DFT results

Cu8Ge (space group I4/mmm), (301) surface by r2SCAN → vacuum work function 4.87 eV
A15 Ti3Ir (space group Pm-3n, No. 223), (211) surface plane by r2SCAN → vacuum work function 3.75 eV
Ba2NiSn6 (space group P-3m1), (10-10) surface, no spin by r2SCAN → vacuum work function 2.94 eV
barite-type barium manganate(VI), (210) surface plane by r2SCAN → vacuum work function 5.56 eV
intermetallic CePt2In6Sn (space group I4/mmm, No. 139), (103) surface plane by RPBE → vacuum work function 3.36 eV
As3Te4 (space group R-3m, No. 166), (10-17) surface plane by LDA → vacuum work function 4.61 eV
LaAl2Ge2 (lanthanum aluminum germanide) (space group P-3m1, No. 164), (10-11) surface plane by r2SCAN → vacuum work function 3.33 eV
intermetallic PdPtBi2 (space group P-3m1, No. 164), (20-21) surface plane by r2SCAN → vacuum work function 4.25 eV
intermetallic CaZnBi2 (space group I4/mmm, No. 139), (105) surface plane by r2SCAN → vacuum work function 3.68 eV
intermetallic RuCu2Zn5 (space group I4/mmm, No. 139), (114) surface plane by r2SCAN → vacuum work function 4.73 eV
intermetallic Li8In3 (space group R-3m, No. 166), (11-20) surface plane by r2SCAN → vacuum work function 3.57 eV
TaS3 (space group C2/m), (100) surface by r2SCAN → vacuum work function 4.65 eV